First-principles data

Mn4Ni15In (P4/mmm) by DFT-r2SCAN → resistivity times mean free path along worst axis 16.2 ×10⁻¹⁶ Ω m², spin polarisation of current 52 %